Computed values

When ThCr2Si2-type SrCo2Si2 (I4/mmm) is calculated with DFT-r2SCAN, the DOS(EF) is 0.32 per eV per atom.
We ran DFT-r2SCAN on Y6Rh5Pt (Cmmm) and found that its DOS(EF) is 0.48 per eV per atom.
When RhIrGa₂ (Fm3̄m) is calculated with DFT-r2SCAN, the DOS(EF) is 0.39 per eV per atom.
We ran r2SCAN+rVV10 on RbCr₅Te₈ (C2/m) and found that its DOS(EF) is 0.23 per eV per atom.